Relaxed structures from a DFT study of V on Si's site at the Si core of the Frank partial of vacancy type in SiC (P63mc)

They can include metastable forms and reference structures, such as a clean host or a free molecule. Learned potentials proposed many of the starting structures, and made any amorphous part.

The defect in the dipole's cell (C360Si359V, charge -1, net moment 2 μB), relaxed in r2SCAN:
720
Lattice="15.9459 -19.0004 0.0069 16.0182 19.0004 0.1043 0 0 12.3107" pbc="T T T"
C 15.936 -9.074 0.031
Si 19.473 -8.434 0.048
C 14.196 -6.488 0.049
C 21.252 -8.997 0.051
Si 24.798 -8.038 0.065
C 19.48 -6.547 0.068
Si 15.983 -5.929 0.065
Si 21.235 -5.864 0.071
C 16.032 -4.059 0.099
C 21.25 -4.001 0.087
C 10.71 -3.708 0.065
Si 17.797 -3.435 0.102
Si 12.55 -3.336 0.099
C 17.874 -1.563 0.137
Si 21.344 -0.907 0.123
C 8.988 2.863 0.118
C 19.478 3.426 0.135
Si 21.238 3.996 0.125
Si 16.03 4.057 0.143
C 10.688 5.604 0.114
Si 7.117 5.746 0.066
C 16.009 5.931 0.118
C 21.27 5.858 0.097
Si 12.457 6.375 0.116
Si 17.771 6.572 0.109
C 7.127 7.653 0.065
C 12.468 8.253 0.096
C 17.767 8.465 0.089
Si 10.659 8.683 0.087
Si 15.991 9.079 0.09
C 10.663 10.563 0.067
C 12.692 -1.511 0.18
Si 10.982 -0.87 0.231
Si 16.135 -0.933 0.15
C 16.121 0.931 0.178
C 21.21 0.915 0.214
Si 14.388 1.55 0.198
Si 19.507 1.554 0.176
C 14.291 3.41 0.156
Si 10.733 3.745 0.151
C 11.043 0.918 0.289
Si 9.223 1.023 0.396
Si 6.354 0.23 1.224
C 4.493 -0.357 1.349
C 25.304 0.401 1.318
C 7.999 -3.318 1.407
C 2.629 -2.902 1.45
Si 4.457 -2.306 1.421
Si 0.787 0.323 1.434
C 16.783 -16.753 1.476
C 18.617 -14.201 1.522
C 13.232 -14.039 1.508
Si 15.027 -13.49 1.518
Si 20.405 -13.519 1.549
C 15.041 -11.57 1.545
C 9.728 -11.105 1.523
Si 13.283 -10.826 1.54
C 7.945 -8.388 1.504
Si 11.513 -8.149 1.541
C 6.165 -5.675 1.479
Si 7.971 -5.225 1.464
Si 24.229 -1.083 1.512
Si 27.177 0.531 1.512
C 6.348 2.285 1.48
Si 2.662 2.877 1.473
C 20.401 -11.589 1.574
Si 18.607 -10.996 1.563
C 18.598 -9.096 1.581
C 13.265 -8.931 1.556
C 23.924 -8.747 1.602
Si 16.83 -8.456 1.577
Si 22.118 -8.304 1.595
C 16.845 -6.567 1.601
C 22.117 -6.437 1.608
C 11.52 -6.266 1.557
Si 18.612 -5.934 1.61
Si 13.34 -5.832 1.59
Si 23.864 -5.705 1.602
C 18.649 -4.062 1.636
C 13.399 -3.983 1.634
C 23.842 -3.888 1.599
Si 15.184 -3.417 1.643
Si 20.402 -3.398 1.635
Si 9.818 -3.012 1.608
Si 25.491 -2.966 1.593
C 29.111 -2.933 1.578
C 30.897 -0.307 1.552
C 27.364 2.516 1.58
Si 29.179 3.022 1.589
Si 8.037 3.307 1.631
Si 23.868 3.756 1.607
C 8.028 5.217 1.618
C 23.928 5.63 1.602
Si 25.746 5.987 1.614
Si 9.776 6.097 1.645
Si 20.417 6.506 1.64
C 9.797 7.981 1.628
Si 7.982 8.375 1.606
C 15.122 8.423 1.633
C 20.417 8.391 1.622
Si 23.994 8.717 1.614
Si 13.329 8.943 1.63
Si 18.656 9.076 1.624
C 13.319 10.842 1.61
C 18.641 10.976 1.608
Si 11.51 11.302 1.604
Si 22.203 11.413 1.604
Si 16.858 11.633 1.606
C 11.496 13.216 1.593
C 16.842 13.556 1.588
Si 13.216 14.092 1.587
Si 18.639 14.173 1.58
Si 14.971 16.756 1.564
C 15.278 -1.553 1.688
C 20.496 -1.54 1.669
Si 13.552 -0.915 1.717
Si 18.737 -0.932 1.68
C 13.567 0.927 1.748
C 18.691 0.931 1.725
Si 22.155 1.505 1.721
Si 16.958 1.563 1.717
C 11.678 3.321 1.702
C 16.892 3.44 1.685
C 22.07 3.369 1.654
Si 13.409 3.99 1.691
Si 18.641 4.056 1.676
C 13.371 5.841 1.659
C 18.639 5.933 1.651
Si 15.125 6.537 1.653
C 9.951 -1.18 1.799
Si 11.828 1.506 1.802
C 8.764 -0.07 2.043
C 7.282 -0.56 2.61
Si 7.181 -2.511 2.901
Si 3.565 0.305 2.922
C 14.042 -16.693 3.017
Si 15.87 -16.099 3.021
Si 8.847 -7.852 3.043
C 8.833 -5.95 3.021
Si 5.313 -4.948 3.01
C 5.346 -3.003 2.97
C 1.72 -0.325 2.962
V 24.401 1.092 2.984
C 3.586 2.237 3.003
Si 5.403 2.908 3.028
C 15.914 -14.173 3.052
Si 17.711 -13.556 3.065
Si 12.374 -13.306 3.052
C 17.717 -11.637 3.094
C 12.382 -11.387 3.074
Si 15.941 -10.97 3.089
Si 21.264 -10.885 3.122
Si 10.634 -10.575 3.064
C 15.936 -9.073 3.109
C 21.252 -8.997 3.129
C 10.6 -8.679 3.073
Si 14.178 -8.367 3.101
Si 19.474 -8.432 3.125
Si 24.798 -8.038 3.142
C 14.197 -6.488 3.126
C 19.484 -6.544 3.146
C 24.799 -6.168 3.14
Si 15.983 -5.929 3.143
Si 21.24 -5.859 3.149
Si 10.661 -5.573 3.095
Si 26.52 -5.26 3.137
C 10.71 -3.708 3.143
Si 23.006 -3.298 3.139
C 26.492 -3.331 3.132
Si 28.16 -2.325 3.114
C 23.189 -1.388 3.128
C 28.072 -0.273 3.073
Si 29.96 0.353 3.091
C 24.679 3.081 3.133
Si 26.514 3.287 3.129
C 5.383 4.871 3.08
C 26.599 5.234 3.148
Si 7.117 5.746 3.144
Si 23.078 6.319 3.147
C 7.127 7.654 3.142
C 10.662 10.564 3.145
C 21.304 10.846 3.145
C 15.974 10.982 3.148
Si 14.174 11.554 3.145
Si 19.539 11.585 3.143
C 14.148 13.494 3.129
C 19.529 13.507 3.123
Si 15.928 14.189 3.124
C 15.905 16.117 3.105
Si 17.727 16.751 3.091
C 16.033 -4.059 3.176
C 21.262 -3.99 3.166
Si 17.798 -3.435 3.18
Si 12.55 -3.336 3.177
C 17.876 -1.563 3.214
Si 16.136 -0.934 3.227
Si 21.378 -0.899 3.207
C 8.988 2.863 3.196
C 14.293 3.41 3.234
C 19.49 3.424 3.218
Si 10.733 3.745 3.228
Si 21.252 3.98 3.203
Si 16.032 4.057 3.222
C 10.688 5.604 3.192
C 21.276 5.848 3.18
C 16.009 5.931 3.196
Si 12.457 6.375 3.193
Si 17.771 6.571 3.187
C 23.076 8.201 3.151
C 12.467 8.254 3.173
C 17.767 8.464 3.167
Si 10.659 8.683 3.164
Si 21.323 8.953 3.157
Si 15.992 9.079 3.167
C 12.692 -1.511 3.257
Si 10.981 -0.871 3.308
C 16.124 0.931 3.257
C 21.309 0.93 3.307
Si 14.39 1.55 3.276
Si 19.56 1.557 3.261
C 11.042 0.918 3.366
Si 9.222 1.023 3.473
Si 6.354 0.23 4.302
C 4.493 -0.357 4.426
Si 7.97 -5.225 4.541
C 7.999 -3.318 4.484
C 2.629 -2.902 4.527
Si 4.457 -2.306 4.499
Si 0.789 0.323 4.512
C 16.784 -16.753 4.554
C 18.618 -14.2 4.6
C 13.235 -14.037 4.586
Si 15.03 -13.489 4.595
Si 20.405 -13.518 4.626
C 15.042 -11.569 4.622
C 9.73 -11.101 4.6
Si 18.607 -10.996 4.64
Si 13.284 -10.825 4.616
C 13.266 -8.931 4.633
C 7.945 -8.387 4.582
Si 11.513 -8.149 4.618
C 11.52 -6.266 4.634
C 6.165 -5.674 4.556
C 30.9 -0.306 4.632
C 25.369 0.377 4.638
Si 27.222 0.514 4.62
C 6.348 2.285 4.558
Si 2.663 2.877 4.551
Si 14.973 16.756 4.643
C 20.401 -11.588 4.652
C 18.599 -9.096 4.658
C 23.924 -8.747 4.679
Si 16.83 -8.456 4.654
Si 22.118 -8.304 4.673
C 16.846 -6.566 4.678
C 22.118 -6.437 4.686
Si 18.613 -5.934 4.687
Si 13.34 -5.832 4.667
Si 23.865 -5.707 4.679
C 18.651 -4.061 4.712
C 13.399 -3.983 4.711
C 23.845 -3.889 4.679
Si 15.184 -3.417 4.72
Si 20.404 -3.397 4.71
Si 9.818 -3.012 4.685
Si 25.5 -2.982 4.678
C 29.113 -2.934 4.656
C 20.501 -1.537 4.741
Si 24.255 -1.1 4.676
C 27.376 2.514 4.663
Si 29.186 3.024 4.666
Si 8.037 3.307 4.709
Si 23.88 3.788 4.663
C 8.028 5.217 4.695
C 23.93 5.647 4.684
C 13.37 5.841 4.736
C 18.64 5.932 4.729
Si 25.751 5.994 4.685
Si 9.776 6.097 4.722
Si 15.125 6.537 4.731
Si 20.418 6.504 4.716
C 9.797 7.981 4.705
Si 7.982 8.375 4.683
C 15.122 8.423 4.71
C 20.417 8.39 4.699
Si 23.994 8.719 4.69
Si 13.329 8.943 4.708
Si 18.656 9.076 4.702
C 13.318 10.842 4.687
C 18.642 10.976 4.685
Si 11.51 11.302 4.681
Si 22.203 11.414 4.681
Si 16.858 11.633 4.683
C 11.495 13.217 4.67
C 16.842 13.556 4.665
Si 13.217 14.091 4.665
Si 18.639 14.174 4.658
C 15.278 -1.554 4.764
Si 13.551 -0.915 4.793
Si 18.741 -0.933 4.753
C 13.567 0.926 4.824
C 18.707 0.931 4.795
Si 16.967 1.563 4.789
C 11.678 3.321 4.779
C 16.896 3.439 4.762
C 22.089 3.361 4.758
Si 13.41 3.99 4.768
Si 18.644 4.054 4.755
C 9.95 -1.18 4.877
Si 11.828 1.506 4.879
Si 22.202 1.513 4.899
C 8.764 -0.07 5.121
C 7.282 -0.56 5.687
C 5.346 -3.003 6.048
Si 7.181 -2.511 5.979
C 1.721 -0.325 6.04
Si 3.565 0.305 6
Si 24.524 1.264 5.997
C 14.047 -16.692 6.096
Si 15.873 -16.098 6.1
C 15.915 -14.172 6.13
Si 17.712 -13.556 6.143
Si 12.381 -13.299 6.128
Si 10.636 -10.572 6.141
Si 8.847 -7.851 6.12
C 8.833 -5.95 6.098
Si 5.313 -4.948 6.088
C 3.587 2.237 6.081
Si 5.403 2.908 6.106
C 17.718 -11.636 6.172
C 12.384 -11.383 6.152
Si 15.942 -10.969 6.166
Si 21.264 -10.885 6.199
C 15.936 -9.073 6.186
C 21.252 -8.997 6.207
C 10.6 -8.678 6.151
Si 14.178 -8.367 6.179
Si 19.473 -8.433 6.203
Si 24.798 -8.038 6.22
C 14.197 -6.488 6.204
C 19.481 -6.546 6.224
C 24.8 -6.168 6.218
Si 15.983 -5.929 6.22
Si 21.237 -5.863 6.227
Si 10.661 -5.573 6.173
Si 26.523 -5.262 6.218
C 21.254 -3.999 6.244
C 10.71 -3.708 6.221
Si 22.994 -3.313 6.22
C 26.499 -3.335 6.215
Si 28.168 -2.328 6.195
C 23.156 -1.422 6.209
C 28.101 -0.274 6.166
Si 29.973 0.353 6.178
C 24.703 3.096 6.199
Si 26.547 3.321 6.203
C 5.383 4.871 6.158
C 26.603 5.248 6.223
Si 7.117 5.746 6.221
Si 23.075 6.327 6.225
C 7.127 7.654 6.22
C 23.075 8.206 6.229
C 17.767 8.464 6.244
Si 10.659 8.683 6.242
Si 21.322 8.955 6.234
Si 15.991 9.079 6.245
C 10.663 10.564 6.222
C 21.304 10.847 6.223
C 15.974 10.982 6.226
Si 14.174 11.554 6.223
Si 19.539 11.586 6.22
C 14.148 13.494 6.207
C 19.529 13.507 6.2
Si 15.929 14.188 6.202
C 15.905 16.117 6.183
Si 17.728 16.751 6.169
C 16.033 -4.059 6.253
Si 17.798 -3.435 6.256
Si 12.55 -3.337 6.254
C 17.876 -1.563 6.287
C 12.691 -1.511 6.334
Si 16.136 -0.934 6.302
Si 21.364 -0.908 6.29
C 16.127 0.931 6.328
Si 19.55 1.551 6.345
C 8.987 2.863 6.273
C 14.292 3.41 6.31
C 19.491 3.423 6.298
Si 10.732 3.745 6.306
Si 21.251 3.987 6.289
Si 16.032 4.056 6.298
C 10.687 5.604 6.269
C 16.009 5.931 6.272
C 21.275 5.852 6.259
Si 12.457 6.375 6.271
Si 17.771 6.571 6.264
C 12.467 8.254 6.251
Si 10.981 -0.871 6.386
C 11.042 0.918 6.443
C 21.288 0.919 6.406
Si 14.391 1.55 6.351
Si 9.222 1.023 6.55
Si 6.354 0.23 7.379
C 4.493 -0.357 7.504
C 16.785 -16.753 7.633
C 6.165 -5.674 7.634
Si 7.971 -5.225 7.619
C 7.999 -3.317 7.562
C 2.629 -2.902 7.605
Si 4.457 -2.306 7.577
Si 0.792 0.323 7.593
C 25.271 0.465 7.599
C 6.349 2.285 7.636
Si 2.663 2.877 7.629
C 18.618 -14.2 7.678
C 13.234 -14.037 7.664
Si 15.03 -13.489 7.673
Si 20.405 -13.518 7.704
C 15.042 -11.569 7.7
C 20.401 -11.588 7.73
C 9.73 -11.098 7.678
Si 18.607 -10.996 7.718
Si 13.285 -10.823 7.694
C 18.598 -9.096 7.736
C 13.266 -8.93 7.711
Si 16.829 -8.457 7.732
C 7.945 -8.386 7.66
Si 11.513 -8.148 7.696
C 11.52 -6.265 7.712
Si 13.34 -5.832 7.745
C 29.115 -2.936 7.737
Si 24.228 -1.09 7.724
C 30.905 -0.307 7.714
Si 27.194 0.528 7.677
C 27.37 2.521 7.737
Si 29.188 3.025 7.743
Si 23.88 3.799 7.747
C 16.842 13.556 7.743
Si 13.218 14.09 7.744
Si 18.639 14.174 7.735
Si 14.975 16.755 7.722
C 23.925 -8.748 7.757
Si 22.118 -8.305 7.751
C 16.844 -6.567 7.756
C 22.118 -6.438 7.763
Si 18.611 -5.935 7.765
Si 23.866 -5.708 7.758
C 18.647 -4.064 7.79
C 13.399 -3.983 7.789
C 23.846 -3.891 7.758
Si 15.184 -3.417 7.797
Si 20.398 -3.402 7.789
Si 9.818 -3.012 7.763
Si 25.496 -2.969 7.754
C 15.277 -1.553 7.839
C 20.489 -1.543 7.821
Si 18.733 -0.935 7.831
Si 8.037 3.307 7.786
C 16.892 3.44 7.839
C 22.091 3.361 7.833
Si 13.409 3.99 7.844
Si 18.64 4.056 7.832
C 8.028 5.217 7.773
C 23.931 5.649 7.756
C 13.37 5.841 7.813
C 18.638 5.933 7.806
Si 25.753 6.001 7.765
Si 9.776 6.097 7.8
Si 15.125 6.537 7.808
Si 20.415 6.508 7.794
C 9.797 7.981 7.783
Si 7.982 8.375 7.761
C 15.122 8.423 7.787
C 20.416 8.392 7.777
Si 23.993 8.721 7.769
Si 13.329 8.942 7.785
Si 18.655 9.077 7.779
C 13.319 10.842 7.765
C 18.641 10.977 7.763
Si 11.51 11.301 7.76
Si 22.203 11.415 7.759
Si 16.858 11.634 7.761
C 11.496 13.215 7.75
Si 13.551 -0.915 7.869
C 13.566 0.926 7.899
C 18.692 0.929 7.873
Si 16.958 1.563 7.866
C 11.677 3.321 7.856
C 9.951 -1.18 7.954
Si 11.827 1.506 7.955
Si 22.173 1.512 7.996
C 8.765 -0.07 8.199
C 7.283 -0.56 8.765
C 5.347 -3.003 9.126
Si 7.181 -2.511 9.056
C 1.723 -0.325 9.119
Si 3.566 0.305 9.078
Si 24.471 1.279 9.064
C 14.042 -16.692 9.174
Si 15.872 -16.099 9.177
C 15.914 -14.173 9.208
Si 17.711 -13.556 9.221
Si 12.38 -13.3 9.207
C 17.717 -11.637 9.25
C 12.384 -11.384 9.229
Si 15.941 -10.97 9.244
Si 10.635 -10.572 9.22
C 10.6 -8.678 9.229
Si 8.847 -7.851 9.199
C 8.833 -5.949 9.176
Si 5.313 -4.948 9.165
C 28.066 -0.271 9.231
Si 29.961 0.354 9.25
C 3.587 2.237 9.159
Si 5.403 2.908 9.184
C 5.383 4.871 9.236
Si 17.729 16.751 9.247
Si 21.264 -10.885 9.277
C 15.935 -9.074 9.264
C 21.252 -8.997 9.284
Si 14.177 -8.367 9.257
Si 19.473 -8.434 9.281
Si 24.798 -8.039 9.298
C 14.196 -6.488 9.282
C 19.481 -6.547 9.301
C 24.8 -6.17 9.296
Si 15.982 -5.929 9.298
Si 21.236 -5.864 9.305
Si 10.662 -5.573 9.251
Si 26.521 -5.262 9.295
C 16.03 -4.059 9.331
C 21.252 -4 9.321
C 10.71 -3.708 9.298
Si 17.794 -3.436 9.334
Si 12.55 -3.336 9.332
Si 22.991 -3.312 9.296
C 26.493 -3.335 9.292
Si 28.159 -2.329 9.271
C 23.149 -1.42 9.278
C 24.695 3.101 9.271
Si 26.54 3.321 9.284
C 26.601 5.248 9.301
C 10.688 5.604 9.347
Si 7.117 5.746 9.299
C 16.008 5.931 9.349
C 21.273 5.853 9.334
Si 23.074 6.327 9.304
Si 12.457 6.375 9.349
Si 17.769 6.572 9.341
C 7.127 7.653 9.298
C 23.075 8.205 9.306
C 12.468 8.253 9.328
C 17.767 8.465 9.321
Si 10.66 8.682 9.32
Si 21.321 8.956 9.312
Si 15.991 9.079 9.322
C 10.663 10.562 9.3
C 21.304 10.848 9.3
C 15.974 10.982 9.304
Si 14.174 11.554 9.301
Si 19.539 11.586 9.298
C 14.148 13.493 9.285
C 19.529 13.507 9.278
Si 15.929 14.188 9.28
C 15.907 16.116 9.262
C 17.869 -1.565 9.365
C 12.693 -1.511 9.412
Si 16.131 -0.934 9.38
Si 21.353 -0.909 9.366
C 16.116 0.931 9.404
Si 14.385 1.551 9.427
Si 19.527 1.552 9.423
C 8.988 2.863 9.351
C 14.289 3.41 9.387
C 19.486 3.424 9.373
Si 10.733 3.745 9.383
Si 21.246 3.989 9.366
Si 16.029 4.057 9.375
Si 10.982 -0.87 9.463
C 11.043 0.918 9.521
C 21.252 0.917 9.483
Si 9.223 1.023 9.628
Si 6.355 0.23 10.457
C 7.999 -3.317 10.64
C 4.494 -0.357 10.582
C 25.243 0.472 10.64
C 16.783 -16.753 10.71
C 13.232 -14.038 10.741
C 7.945 -8.387 10.737
C 6.165 -5.674 10.712
Si 7.971 -5.225 10.697
C 2.629 -2.902 10.683
Si 4.457 -2.306 10.654
Si 0.789 0.323 10.667
C 6.349 2.285 10.713
Si 2.663 2.877 10.706
C 18.617 -14.2 10.756
Si 15.028 -13.49 10.751
Si 20.405 -13.519 10.782
C 15.041 -11.57 10.778
C 20.401 -11.589 10.807
C 9.73 -11.1 10.756
Si 18.607 -10.996 10.795
Si 13.284 -10.824 10.773
C 18.598 -9.097 10.813
C 13.266 -8.931 10.789
C 23.924 -8.748 10.835
Si 16.829 -8.457 10.81
Si 22.118 -8.305 10.828
Si 11.513 -8.149 10.774
C 16.844 -6.568 10.834
C 22.117 -6.438 10.841
C 11.52 -6.265 10.79
Si 18.61 -5.936 10.843
Si 13.34 -5.832 10.823
Si 23.866 -5.708 10.836
C 23.843 -3.891 10.834
Si 9.818 -3.012 10.841
Si 25.492 -2.965 10.832
C 29.112 -2.934 10.812
Si 24.219 -1.087 10.792
C 30.899 -0.307 10.786
Si 27.172 0.528 10.752
C 27.363 2.519 10.814
Si 29.182 3.023 10.822
Si 23.873 3.793 10.829
C 23.929 5.645 10.833
Si 25.75 5.998 10.845
Si 7.982 8.374 10.839
Si 23.993 8.719 10.847
C 13.319 10.841 10.843
C 18.641 10.977 10.84
Si 11.51 11.301 10.837
Si 22.203 11.414 10.837
Si 16.858 11.634 10.839
C 11.496 13.215 10.827
C 16.842 13.555 10.821
Si 13.217 14.091 10.821
Si 18.639 14.173 10.813
Si 14.972 16.755 10.798
C 18.644 -4.065 10.867
C 13.399 -3.983 10.867
Si 15.184 -3.417 10.876
Si 20.394 -3.404 10.865
C 15.278 -1.553 10.92
C 20.479 -1.547 10.894
Si 13.552 -0.915 10.949
Si 18.725 -0.934 10.907
C 18.668 0.928 10.945
Si 16.945 1.563 10.941
Si 8.037 3.307 10.864
C 11.678 3.321 10.934
C 16.887 3.441 10.915
C 22.083 3.362 10.905
Si 13.409 3.99 10.923
Si 18.635 4.058 10.907
C 8.029 5.217 10.851
C 13.37 5.841 10.892
C 18.637 5.935 10.882
Si 9.777 6.097 10.878
Si 15.125 6.537 10.886
Si 20.414 6.51 10.87
C 9.797 7.98 10.861
C 15.122 8.423 10.865
C 20.415 8.394 10.853
Si 13.329 8.942 10.863
Si 18.655 9.078 10.857
C 9.951 -1.18 11.032
C 13.567 0.927 10.98
Si 11.828 1.506 11.035
Si 22.15 1.508 11.055
C 8.765 -0.07 11.277
C 7.283 -0.56 11.843
Si 7.181 -2.511 12.134
Si 5.313 -4.948 12.243
C 5.347 -3.003 12.204
C 1.72 -0.325 12.195
Si 3.565 0.305 12.155
Si 24.454 1.26 12.167
C 3.587 2.237 12.236
C 14.041 -16.693 12.25
Si 15.869 -16.099 12.255
C 15.913 -14.173 12.285
Si 17.711 -13.557 12.298
Si 12.376 -13.303 12.285
C 17.717 -11.637 12.328
C 12.382 -11.386 12.307
Si 15.941 -10.97 12.322
Si 10.634 -10.575 12.299
C 10.6 -8.679 12.307
Si 14.178 -8.367 12.335
Si 8.847 -7.852 12.277
C 8.833 -5.95 12.254
Si 10.662 -5.573 12.329
Si 28.159 -2.325 12.346
C 23.134 -1.424 12.342
C 28.074 -0.271 12.301
Si 29.959 0.353 12.322
Si 5.403 2.908 12.261
C 24.691 3.089 12.345
C 5.383 4.871 12.313
C 15.905 16.117 12.338
Si 17.727 16.751 12.324
Si 21.264 -10.885 12.355
C 24.799 -6.169 12.374
Si 26.52 -5.26 12.372
Si 22.986 -3.312 12.37
C 26.494 -3.335 12.366
Si 26.531 3.314 12.363
C 26.598 5.242 12.379
Si 23.075 6.32 12.385
C 23.076 8.201 12.385
Si 21.322 8.953 12.39
C 21.304 10.846 12.378
C 15.974 10.982 12.382
Si 14.174 11.554 12.378
Si 19.539 11.586 12.376
C 14.148 13.494 12.362
C 19.529 13.507 12.356
Si 15.928 14.189 12.357
